Within hybrid DFT (HSE06), the (110) surface of cubic Y₂PdGa [Fm3̄m] (slab thickness = 12.4 Å) is found to have a density of states N(E) averaged over approximately EF ± 0.2 eV of 0.616 states/eV per atom.